| compound | case | theory | remark | Cu-O distance in the transition state (breaking bond) [Å] | magnitude of the transition state's imaginary frequency (rigid slab) [cm-1] | net Bader charge on the adsorbate in the transition state [e] | zero-point correction to the forward barrier [eV] |
|---|---|---|---|---|---|---|---|
| the reaction Cu(dmap)2* → Cu(dmap)* + dmap* on Al-terminated θ-CuAl2(001) precovered with 5.5 C2H5 per nm² | 1.83 nm² cell, dmap: 1-dimethylamino-2-propoxide | rev-vdW-DF2 | the surface itself rearranges; the layer rearranges into a higher form than its reference, and a lower one may exist | 3.22 | 29 | -2.08 | 0.01 |